Simulation summary

perovskite (BaTiO$_{3}$)_8 containing 2 Ba-site Nd and 2 Ti-site Al, SQS, no configurational averaging, zero stress, space group: Cm | r2SCAN+rVV10 (remark: not checked against measurements) | mean Al–X distance (X = bonded atom) 1.965 angstrom | length of the shortest bond to any aluminum atom 1.949 angstrom | ECoN(Al) 6 | maximum Al displacement from the ideal position 0.01 angstrom | maximum O displacement from the ideal position 0.15 angstrom
H-precovered 4H-SiC(0001) surface with bilayer steps, bare only where the reaction needs open sites, reaction H(g) + SiH2Cl* → SiH2* + HCl(g) (abstraction by a radical) at a surface C atom at a step's edge, neighbouring C capped by H, 2.62 nm² simulation cell | ωB97M-V//r2SCAN+rVV10 with a CCSD(T) cluster correction (remark: not checked against measurements) | binding energy before reaction (negative if bound) -0.16 eV | energy change on going from the separated reactants to the separated products 0.05 eV | reaction energy excluding product desorption (separated reactants to adsorbed products) -0.01 eV | product desorption energy 0.07 eV
initially bare α-MoO3(010), after adsorbing 1.5 HBr per nm², reaction HBr(g) → HBr(surface, split or whole), 1.29 nm² cell | rev-vdW-DF2//r2SCAN+rVV10 (remark: not checked against measurements; the slab may be too thin) | mean reaction energy between zero coverage and this coverage -0.18 eV
NiO bulk (Fm-3m), etch reaction NiO(s) + 2 HCl(g) + pyridine(g) → NiCl2(py)(g) + H2O(g) (py = pyridine) | RPBE//r2SCAN+rVV10 (remark: only r2SCAN+rVV10 has a lab check's verdict) | overall reaction energy per atom removed -1.25 eV
one H2 molecule on free-standing graphene with a divacancy whose 4 rim atoms each carry one H | RPBE-D3(0) on r2SCAN+rVV10 geometries (remark: r2SCAN+rVV10 missed its lab check on the few such cases measured; one such state, which may not be the lowest) | dissociative chemisorption energy relative to the free gas molecule 0.238 eV
atomic N adsorbed on Ir(111) precovered with 1.9 (EtCp) per nm², 1.61 nm² cell | rev-vdW-DF2 (remark: this method missed its lab check on clean surfaces; the clean surface's cell may differ in width) | change in adsorption energy relative to the clean surface (positive = weaker binding) 0.12 eV
free-standing 8-cation-layer (11$\bar{2}$0) slab of hexagonal P-3m1 La$_{2}$O$_{3}$, 2 adsorbed HF per face per 41 Å² surface unit cell, indices based on a 3.9 × 3.9 × 6.1 Å unit cell | r2SCAN+rVV10 (remark: not checked against measurements) | d_1,2 (cation layers numbered from the surface, mean of both surfaces) 1.996 angstrom | d_2,3 (cation layers numbered from the surface, mean of both surfaces) 1.967 angstrom | d_3,4 (cation layers numbered from the surface, mean of both surfaces) 1.974 angstrom | d_4,5 (cation layers numbered from the surface, mean of both surfaces) 1.953 angstrom
C on Ga's site with added H near the interface of Al2O3 on GaN(0001), in the GaN, 1.3 Å away from interface 1 with Al$_{2}$O$_{3}$, gallium face (0001) | HISS (remark: one site in one model; includes a wider rearrangement of the stack; the passivant doesn't stay bonded at the defect; not checked against measurements) | hydrogen binding energy (positive when bound, relative to the free atom) for a charge-conserving reaction at q = -2 4.06 eV | energy released on binding a free H atom with the Fermi level at the bottom of the GaN conduction band 3.36 eV